Calculated properties

Q: What does MVS give for a two-dimensional (2D) nanosheet of ClLiO2 (P4_2/ncm) (2-layer)?
A: The ionisation energy is 5.0 eV.

Q: What does r2SCAN+SOC give for a (100)-oriented surface of Ga2Rh2Y (P4/nmm) (film 8.4 angstroms in thickness) (remark: doubtful: it includes the strain energy of another functional's geometry)?
A: The γ_surf is 1.5 J/m2.

Q: What does DFT (PBEsol) give for a (100)-oriented surface of aluminum antimonide (P4_2/mnm) (film 18.7 angstroms in thickness)?
A: The ⟨dNN⟩ is 2.649 Å, the slab thickness between the outermost nuclei is 14.81 Å and the shortest interatomic distance d_min is 2.599 Å.

Task: estimate the DFT (PBEsol) result for substitutional W on the Ru site in Ba3O9Ru2Zr (P6_3/mmc) (1 out of 4).
Answer: density of states N(E) averaged over approximately EF ± 0.4 eV 0.348 states/eV per atom

Task: estimate the r2SCAN+SOC result for the (11-20) surface of Ir3Si2 (P-3m1) (4.0 Å film).
Answer: density of states N(E) averaged over approximately EF ± 0.2 eV 0.909 states/eV per atom

Task: estimate the DFT (r2SCAN) result for Cr7V (Cmmm).
Answer: volume per atom 12 Å3/atom

Q: What does rMS-RPBEl give for substitutional Cd on the Zn site (site 2 of 3) in Au3Ba2SnZn4 (C222) (1 out of 12) (remark: doubtful: it includes the strain energy of another functional's geometry)?
A: The energy of substitution is 0.1 eV.

Task: estimate the DFT (r2SCAN) result for a (010)-oriented surface of Au3GaSn (P2_1/m) (film 8.4 angstroms in thickness).
Answer: density of states N(E) averaged over approximately EF ± 0.2 eV 0.343 states/eV per atom

Q: What does DFT (r2SCAN) give for the (10-10) surface of Au5Al (P-62m) (4.3 Å film) (remark: doubtful: the k-mesh, or the interpolation on it, may be too coarse)?
A: The E_vac − EF is 4.9 eV.

Task: estimate the DFT (PBEsol) result for a (10-10) slab of AlO3Si (thickness t ≈ 8 Å (ordered-cell indices), S substitution at the outermost O sites).
Answer: ⟨dNN⟩ 1.809 Å, thickness excluding van der Waals radii 8.038 Å and shortest interatomic distance between a substituted site and the remainder of the film 2.154 Å

Q: What does DFT (r2SCAN) give for Nb2CuZn3 (P63/mmc)?
A: The lattice parameter along the a axis is 5.030 Å and the unit-cell edge length c is 7.907 Å.

Q: What does DFT (PBEsol) give for a (110)-oriented surface of C2WY (Pnma) (film 4.3 angstroms in thickness)?
A: The calculated band gap is 0.0 eV.